## restructured a-Si3N4 with NH2 and NH, one impact of a neutral 15 eV Ar atom, incident along the normal, on a line that passes 1.12 Å from N 4.2 Å below the top and 0.41 Å from Si 5.2 Å below the top, slab at 0 K, at the moment of the greatest force on the projectile
RPBE on r2SCAN geometries results
remark: not checked against measurements; one trajectory, not a mean; a learned potential made the glass
potential energy with respect to the substrate at rest and the projectile at infinite separation: 6.22 eV

## gas-phase dissociation SnH2(OMe) → SnH2 + OCH3
r2SCAN-D4//ωB97X-D3(BJ) results
remark: not checked against measurements
bond strength (BDE, 0 K): 2.19 eV

## freestanding anatase-phase (I41/amd) TiO2 nanosheet with (100) faces and 8 cation layers, 2×1 cell, with 7 HF taken up on each face per 72 Å² cell
r2SCAN+rVV10 results
remark: not checked against measurements
surface energy σ (mean of both faces, relative to the crystal and free HF at 0 K): -0.93 J/m^2
ΔE_ads per HF vs. the bare slab (exothermic if negative): -1.218 eV

## polar orthorhombic Hf0.25Zr0.75O2 (S.G. 29, Pca21), 1.56% O site vacancies, uncompensated, stress-free, one quasi-random Zr24Hf8O63 cell, single domain, axis 1 the long one and 3 along the polarization as counted from fluorite
r2SCAN+rVV10 results
remark: not checked against measurements
second-order elastic constant C11: 383 GPa
second-order elastic constant C22: 387 GPa
second-order elastic constant C33: 364 GPa
second-order elastic constant C23: 124 GPa
second-order elastic constant C13: 112 GPa
second-order elastic constant C12: 151 GPa

## a-InGaZnO4 model prepared by cooling at 270 K/ps, O atom (bonded to 2 In and 2 Ga at 1.83 to 2.26 Å), defect-free, quenched sample 1
LAK on r2SCAN geometries results
remark: such values missed their lab check; a learned potential made the glass; the sign means little, as η is near 1
¹⁷O NMR quadrupolar coupling parameter C_Q: 2.35 MHz

## the gas-phase addition MoO2(acac)2 + H2 → MoH(O)(acac)2(OH), acac: acetylacetonate
PBE0-D3(BJ)//ωB97X-D3(BJ) results
remark: not checked against measurements
298 K activation enthalpy for the singlet channel measured from the separated-reactant asymptote: 202.7 kJ mol⁻¹

## interstitial O in a non-crystalline In-Ga-Zn mixed oxide (In:Ga:Zn = 4:1:1 by moles of metal), at a site where it rests at charge 0 as a peroxide ion, with O bonded to In at 2.12 Å, In at 2.29 Å, and O bonded to Ga at 2.07 Å, In at 2.17 Å, In at 2.49 Å
HISS results
remark: a learned potential made the glass; not checked against measurements, and a related check on crystals missed; a single hole may be bound too weakly; one site in one model
(0/−) acceptor level below the conduction band: 1.07 eV
(0/−) acceptor level above the valence band: 2.03 eV

## elementary step Al(CH3)3* + NiCl2* → Al(CH3)3Cl* + NiCl* on Al/Ni-terminated NiAl(110)
harmonic transition-state theory on r2SCAN+rVV10//rev-vdW-DF2 results
remark: the same calculation in rev-vdW-DF2 missed its lab check on barriers; close to its periodic image, so may depend on the cell's size; a lower path, on which other bonds change too, may exist; only an estimate, as no saddle converged; further bonds break past the saddle
log10 of the forward rate constant in s⁻¹ at 200 °C, per site at unit coverages: 3.6
log10 of the forward rate constant in s⁻¹ at 300 °C, per site at unit coverages: 5.0
log10 of the forward rate constant in s⁻¹ at 400 °C, per site at unit coverages: 6.0
log10 of the reverse rate coefficient in s⁻¹ per surface site at 300 °C, for unit coverages of the reacting species: 9.5

## amorphous SiO2 with 4.1 OH groups/nm², C atom (in C3H9OSi; bonded to 3 H and O) of the adsorbed product of the step O-H* + SiMe3(OMe) → O-SiMe2(OMe)* + CH4, coverage 0.69 per nm²
r2SCAN+rVV10 results
remark: one small patch, and a learned potential made the glass; the surface is metastable, as it has a lower form; the product may have lower forms
C–H bond length: 1.09 angstrom
C–O bond length: 1.43 angstrom
z − z(top heavy atom of the adsorbate-free surface): -0.5 angstrom

## perovskite SrTiO3, (111) film clamped to the lattice of SrNbO3, space group Cc, pseudocubic axes a ≤ b ≤ c
PBEsol results
remark: the same calculation in r2SCAN+rVV10 missed its lab check; the cell is polar, so this may be a frozen ferroelectric's response; r2SCAN+rVV10 missed a lab check of how strain shifts anatase's soft mode; omits the quantum motion that keeps real SrTiO3 non-polar
soft phonon frequency for polarization along a: 48 cm^-1
wavenumber of the soft transverse optical phonon polarised along b: 55 cm^-1
soft-mode frequency along the c axis: 55 cm^-1
soft-mode fraction of the ionic dielectric constant along a: 0.11
soft-mode fraction of the ionic dielectric constant along b: 0.28
relative weight of the soft mode in the phonon part of the permittivity (E ∥ c): 0.33

## polar orthorhombic (Pca21) ZrO2 with Sc on 6.25% of the cation sites and Nb on 6.25% of the cation sites, stress-free, one quasi-random Zr28Sc2Nb2O64 cell, uniform polarization reversal through the tetragonal structure
r2SCAN+rVV10 results
average anion displacement during polarization switching, measured against the cations: 0.575 angstrom
effective charge per anion over the polarization reversal path: -1.98 e

## the Σ15 (5-12)[11-2] symmetric tilt grain boundary in bcc Nb
RPBE results
remark: the same calculation in r2SCAN missed its lab check
interfacial energy of the grain boundary: 1.192 J/m^2

## bare Si0.5Ge0.5(100) in the p(2×2) buckled-dimer reconstruction, Si atom (in C4H12NSi; bonded to 2 C and N, and to Ge of the surface) of reacted SiMe2(NMe2)2 (split into C4H12NSi (on Ge and Si) and C2H6N (on Si)), coverage 0.82 per nm²
r2SCAN ΔSCF on r2SCAN+rVV10 geometries results
remark: not checked against measurements; one random arrangement of the alloy; other products may be lower
Si 2p3/2 binding energy shift with respect to Si bound to 2 N and 2 C in gas-phase bis(dimethylamino)dimethylsilane: 0.13 eV
initial-state part of the Si 2p3/2 shift (relative to Si bonded to 2 N and 2 C in gaseous SiMe2(NMe2)2): 2.42 eV
final-state (screening) part of the Si 2p3/2 shift (relative to Si bonded to 2 N and 2 C in gaseous SiMe2(NMe2)2): -2.29 eV

## Si (Fd-3m), Zr on Si's site at the extrinsic stacking fault on (111), charge 0
r2SCAN (VASP) results
defect relaxation volume away from the fault, in the bulk-like region: 6.6 Å3

## AlH(CH3)2···H pre-reaction complex for gas-phase abstraction leading to Al(CH3)2 + H2, doublet
PW6B95-D3(BJ)//ωB97X-D3(BJ) results
remark: not checked against measurements
H(298 K) − ΣH(free reactants, 298 K): -45.0 kJ mol⁻¹

## free-standing h-BN monolayer with one hexagonal ring removed and its 6 rim atoms each terminated with one H, plus one Sr adatom
HSE06+rVV10 on r2SCAN+rVV10 geometries results
remark: not checked against measurements
through-plane migration barrier across the sheet from the landing site: 1.82 eV

## the gas-phase reaction Ge(NEt2)2 → GeH(NEt2) + EtN=CHMe
r2SCAN-D4//PBE0-D3(BJ) results
remark: not checked against measurements
heat of reaction at 298 K (ΔH, negative if exothermic): 114.7 kJ mol⁻¹

## amorphous In-Ga-Zn-O (In:Ga:Zn = 1:2:1), Zn atom (with a share of the trapped electrons; neighbours O at 1.94, 1.96 and 2.12 Å; nearest metal In at 2.57 Å; 2.65 Å from the defect) at interstitial H (charge -1; as a hydroxyl; nearest metals Ga at 2.5 Å, Ga at 2.6 Å, Zn at 2.6 Å, In at 2.8 Å and Ga at 2.8 Å)
LAK on r2SCAN geometries results
remark: such values missed their lab check; a learned potential made the glass; it may ionize in a larger cell; metals trap two of the electrons, and in HSE06 such forms are almost never as stable as charge +1; the sign means little, as η is near 1
⁶⁷Zn quadrupolar coupling constant C_Q: -14.3 MHz
EFG asymmetry parameter η: 0.90

## amorphous Al2O3 with 7.2 OH per nm², reaction O-H* + GeCl4 → O-GeCl3* + HCl, 1.11 nm² cell, gas at 10 Pa
transition-state theory on r2SCAN+rVV10 results
remark: this method missed its lab check on sticking probabilities; includes a surface proton's move; one patch of a glass that a learned potential made; the slab has a lower form
log10 of the net rate per site in s⁻¹ at 150 °C, ignoring competing reactions: 4.2
log10 of the net rate per site in s⁻¹ at 250 °C, ignoring competing reactions: 4.2
log10 of the net rate per site in s⁻¹ at 350 °C, ignoring competing reactions: 3.9
log10 of the net rate per site in s⁻¹ at 450 °C, ignoring competing reactions: 3.5

## gas-phase dissociative electron attachment e⁻ + BMe(OMe)2 → B(OMe)2⁻ + CH3
CCSD(T)//ωB97X-D3(BJ) results
remark: not checked against measurements
0 K thermochemical limit for the reaction: 3.99 eV

## hydroxylated monoclinic HfO2(001), with 7.6 bridging OH per nm², reaction O-H* + WF6 → O-WF5* + HF (first ligand exchange), 1.06 nm² cell
RPBE//r2SCAN+rVV10 results
remark: not checked against measurements; includes a rearrangement after desorption; other bonds change too
E_des of the gas-phase product: -1.10 eV

## TiN(100) (clean surface), N atom (bonded to 2 C and Hf, and to Ti of the surface; N-C 1.47 Å, N-Hf 2.16 Å, N-surface Ti 2.29 Å) of intact adsorbed HfCp(NMe2)3, coverage 0.86 per nm²
r2SCAN on r2SCAN+rVV10 geometries results
remark: the hole is probably overscreened in this small cell
final-state Bader charge of N, including the core-hole charge: -1.21 e
adsorbate's uptake of Bader electrons in response to core ionisation (overstates the charge transfer): 0.66

## indium aluminum arsenide (In3AlAs4) (P-43m), P_In, an ordered alloy
r2SCAN+rVV10 with HSE06 band edges results
highest stable charge state: 2 e
q_min (lowest stable charge state): 0.00 e

## the reaction SiCl2I* → SiClI* + Cl* on Si-terminated C49-TiSi2(021) (axes a < c < b)
r2SCAN+rVV10//rev-vdW-DF2 results
remark: not checked against measurements; the surface itself rearranges; a bond is so stretched that an adsorbate may be little more than its pieces
surface reaction energy ΔE, each adsorbate in its own cell: -0.67 eV